Simulation summary

## IrMn2Cr (P4/mmm, No. 123)
DFT (r2SCAN) results
shear modulus: 88.4 GPa
Young's modulus: 223 GPa
Poisson ratio: 0.26
density: 10.5 g/cm³
hydrostatic bulk modulus: 155 GPa
universal anisotropy index: 1.5